- Ni–Tl pair (neutral atoms, isolated), lowest electronic state found, relative to the separate atoms: scalar-relativistic r²SCAN (remark: not checked against measurements) interaction energy at a separation of 0.8 Å 478.9 eV, interaction energy at a separation of 0.9 Å 294.0 eV
- He–Na pair (neutral atoms, isolated), lowest electronic state found, relative to the separate atoms: scalar-relativistic ωB97M-V (remark: not checked against measurements) interaction energy at a separation of 0.25 Å 360.1 eV, interaction energy at a separation of 0.3 Å 243.2 eV, interaction energy at a separation of 0.35 Å 173.4 eV, interaction energy at a separation of 0.4 Å 129.8 eV, interaction energy at a separation of 0.45 Å 101.6 eV, interaction energy at a separation of 0.5 Å 82.13 eV
- an isolated pair of neutral C and Pb atoms, lowest electronic state found, relative to the separate atoms: scalar-relativistic PBE0 (remark: not checked against measurements) interaction energy at a separation of 0.5 Å 808.3 eV, interaction energy at a separation of 0.6 Å 455.3 eV, interaction energy at a separation of 0.7 Å 264.3 eV
- Ar–Os pair (neutral atoms, isolated), lowest electronic state found, relative to the separate atoms: scalar-relativistic Hartree-Fock (remark: not checked against measurements; lacks spin-orbit coupling, which matters here) interaction energy at a separation of 2.8 Å 0.599 eV, interaction energy at a separation of 3 Å 0.394 eV, interaction energy at a separation of 3.25 Å 0.229 eV
- Fe–Rb pair (neutral atoms, isolated), lowest electronic state found, relative to the separate atoms: scalar-relativistic Hartree-Fock (remark: not checked against measurements) interaction energy at a separation of 2 Å 5.418 eV, interaction energy at a separation of 2.2 Å 3.658 eV, interaction energy at a separation of 2.4 Å 2.455 eV, interaction energy at a separation of 2.6 Å 1.684 eV
- Br–Hf pair (neutral atoms, isolated), lowest electronic state found, relative to the separate atoms: scalar-relativistic ωB97M-V (remark: not checked against measurements) interaction energy at a separation of 0.8 Å 514.9 eV, interaction energy at a separation of 0.9 Å 319.4 eV, interaction energy at a separation of 1 Å 203.0 eV
- Al–Ni pair (neutral atoms, isolated), lowest electronic state found, relative to the separate atoms: scalar-relativistic LDA (remark: not checked against measurements) interaction energy at a separation of 1.1 Å 28.77 eV, interaction energy at a separation of 1.2 Å 16.67 eV, interaction energy at a separation of 1.3 Å 9.212 eV, interaction energy at a separation of 1.4 Å 4.444 eV, interaction energy at a separation of 1.5 Å 1.332 eV, interaction energy at a separation of 1.6 Å -0.703 eV
- O–Rb pair (neutral atoms, isolated), lowest electronic state found, relative to the separate atoms: scalar-relativistic Hartree-Fock (remark: not checked against measurements) interaction energy at a separation of 1.6 Å 3.482 eV, interaction energy at a separation of 1.8 Å 0.827 eV, interaction energy at a separation of 2 Å -0.488 eV
- Na–Ca pair (neutral atoms, isolated), lowest electronic state found, relative to the separate atoms: scalar-relativistic MP2 (remark: not checked against measurements) interaction energy at a separation of 2.6 Å 0.912 eV, interaction energy at a separation of 2.8 Å 0.510 eV, interaction energy at a separation of 3 Å 0.256 eV, interaction energy at a separation of 3.25 Å 0.086 eV
- an isolated pair of neutral F and Pt atoms, lowest electronic state found, relative to the separate atoms: scalar-relativistic PBE0 (remark: not checked against measurements) interaction energy at a separation of 0.25 Å 6740.7 eV, interaction energy at a separation of 0.3 Å 4333.2 eV, interaction energy at a separation of 0.35 Å 2892.8 eV, interaction energy at a separation of 0.4 Å 2009.2 eV, interaction energy at a separation of 0.45 Å 1437.3 eV, interaction energy at a separation of 0.5 Å 1044.9 eV
- Cs–Lu pair (neutral atoms, isolated), lowest electronic state found, relative to the separate atoms: scalar-relativistic MP2 (remark: not checked against measurements) interaction energy at a separation of 2 Å 8.328 eV, interaction energy at a separation of 2.4 Å 2.620 eV, interaction energy at a separation of 2.6 Å 1.527 eV, interaction energy at a separation of 2.8 Å 0.922 eV, interaction energy at a separation of 3 Å 0.582 eV, interaction energy at a separation of 3.25 Å 0.384 eV
- an isolated pair of neutral N and Sr atoms, lowest electronic state found, relative to the separate atoms: scalar-relativistic CCSD(T) (remark: not checked against measurements) interaction energy at a separation of 0.45 Å 781.5 eV, interaction energy at a separation of 0.5 Å 581.6 eV, interaction energy at a separation of 0.6 Å 341.0 eV, interaction energy at a separation of 0.7 Å 205.1 eV, interaction energy at a separation of 0.8 Å 122.1 eV, interaction energy at a separation of 0.9 Å 72.28 eV